ωB97M-V//r2SCAN+rVV10 run on amorphous HfO2 with 6.7 OH per nm², reaction O-H* + Hf(NMe2)4 → O-Hf(NMe2)3* + HNMe2 (Hf(NMe2)4 = tetrakis(dimethylamido)hafnium) at a full inhibitor layer of hexanethiol (bound by HexSH + OH* → C6H13S* + H2O; 4.2 per nm²), 1.19 nm² cell (remark: not checked against measurements; one patch of a glass that a learned potential made) finished: reaction energy to the adsorbed products, relative to the separated reactants = 1.12 eV, ΔE_rxn (separated reactants → separated products) = -0.21 eV
r2SCAN ΔSCF on r2SCAN+rVV10 geometries run on adsorbate-free Co(0001), C atom (in CH3Ga; bonded to 3 H and Ga) of reacted GaMe3 (split into CH3Ga (on Co) and 2 × CH3 (on Co)), surface concentration Γ = 1.19 nm⁻² (remark: its lab check passed, but had no case like this; other products may be lower; the hole is probably overscreened in this small cell) finished: Fermi-referenced C 1s XPS binding energy calibrated to a single measured peak = 283.96 eV